DFT results

Task: estimate the PBEsol ΔSCF on r²SCAN+rVV10 geometries result for a surface Zr atom (bonded to 7 O and H, and to Si of the adsorbate; 1.2 Å below the adsorbate-free surface's top heavy atom) beside reacted SiH2I2 (split into SiH2 (on O and Zr), I (on Zr) and I (with no bond to the surface)) on hydroxylated monoclinic ZrO₂(-111) surface (4.5 bridging OH/nm²) (coverage 0.75 × 10¹⁴ cm⁻²) (remark: its lab check passed, but had no case like this; other products may be lower; less sure, as electrons probably drifted into a level that the hole pulls down; less sure for a transition metal in a compound).
Answer: Zr 3d5/2 core-level shift with respect to the substrate line 0.23 eV